According to r2SCAN, an O atom (bonded to 1 In and 2 Zn; 2.90 Å from the defect) at an O vacancy holding one H (charge -1; as H on metal; the missing O was bonded to 1 Ga and 3 Zn; nearest metals Ga at 1.7 Å, Zn at 1.8 Å, Zn at 2.1 Å, Ga at 3.7 Å and In at 3.7 Å) in InGaZnO4 in a low-density amorphous state at 4.75 g/cm³ (remark: not checked against measurements; a learned potential made the glass; it may ionize in a larger cell; metals trap two of the electrons, and in HSE06 such forms are almost never as stable as charge +1; without the cell's charged background, about 0.2 eV higher per unit of positive charge; with the core hole its sign may differ) has an initial-state ΔBE(O 1s) vs. the O mean in the defect-free film of -0.14 eV and an initial-state chemical shift of the O 1s XPS binding energy from the same atom's defect-free value of 0.30 eV.